r²SCAN predicts that Sr2BeN2 in I4/mmm has an E_form of -0.98 eV atom⁻¹.
r²SCAN gives the (3 1 1) surface of FeCo6 in C2/m an electron work function of 4.85 eV.
r²SCAN predicts that Ti4Ni2As3 in Amm2 has a net magnetic moment μ of 0.00 Bohr magnetons per atom.
r²SCAN with independent particles and HSE06's gap, at long wavelengths gives xenotime YPO4 in I41/amd (gap: HSE06, wavelength: 589, thickness: 500) a zero-frequency IPA refractive index n(0) of 1.73 and a long-wavelength birefringence in the independent-particle approximation of 0.073. In experiments on YPO4 (I41/amd), the refractive index is 1.72 and the size of the birefringence is 0.095 (xenotime, at 589 nm).